DFT results

Rh2CoPtAl4 (R-3m) was studied in MACE-MPA-0 (machine-learned potential), where its cell volume per atom equals 13 Å^3/atom.
Within r2SCAN, WC (tungsten carbide) (No. 194) is found to have a mass per unit volume of 15.44 g/cm³, an average distance from each atom to its closest neighbor of 2.210 Å, a cell length a of 2.912 Å, a unit-cell parameter c of 5.738 Å and a shortest W–X distance (X any atom) of 2.210 Å. When WC (P-6m2) is measured, the density is 15.7 g/cm³ (pore-free).